Simulation summary

Formula & Symmetry & System & Method & Formation energy [eV/atom] & measured \\
\hline
CsSc13In12Hf5Se36 & P-1 & - & r2SCAN+rVV10 & -1.4 & - \\
La3AsTe3 & R3c & - & r2SCAN+rVV10 & -1.9 & - \\
calcium silver cadmium telluride Ca5Ag12CdTe12 & C2/m & - & HSEsol & -0.7 & - \\
RbLa2PS2 & P-3m1 & - & r2SCAN+rVV10 & -2.1 & - \\
Co3BeGe2 & P-6m2 & no spin & DFT (r2SCAN) & 0.1 & - \\
KBe6IBr12 & R-3 & - & r2SCAN+rVV10 & -1.1 & - \\
hafnium tantalum lead carbide Hf4Ta3Pb2C6 & P-3m1 & - & DFT (r2SCAN) & -0.8 & - \\
Mg4As2Se & Fd-3m & - & DFT (r2SCAN) & -0.9 & - \\
Ge2Te3 & R-3m & - & r2SCAN+D4 & 0.0 & - \\
CaHg2O2 & R-3m & - & DFT (r2SCAN) & -1.5 & - \\
alpha-MgH2 & - & - & hybrid DFT (HSE06) & -0.2 & formation enthalpy -74 kJ/mol (from hydrogen-saturated metal and H2 gas, van't Hoff plot) \\
barium silver arsenide Ba2AgAs & R-3m & - & r2SCAN+rVV10 & -0.8 & - \\
lanthanum aluminum oxide La3AlO6 & Pnma & - & hybrid DFT (HSE06) & -3.4 & - \\
MgIn2Se4 & I-4 & - & r2SCAN+rVV10 & -0.9 & - \\
Nb4SiS4 & I4/mcm & - & DFT (r2SCAN) & -1.1 & - \\
tungsten nickel gallium carbide W3NiGa2C & Fd-3m & - & DFT (r2SCAN) & -0.1 & - \\